crystal	space group	case	method	remark	defect formation energy [eV]
ordered InCl$_{0.25}$I$_{0.75}$	Cmmm, orthorhombic	neutral missing Cl atom, 32-atom cell, from the pure elements	r²SCAN	doubtful: the cell's symmetry or starting geometry may have kept it from a lower structure	3.1
AlPd$_2$Sr	P6$_3$/mmc, hexagonal	neutral Pd on the Al site, 32-atom cell, from the pure elements	PET-OMAD-S (machine-learned potential)	-	1.1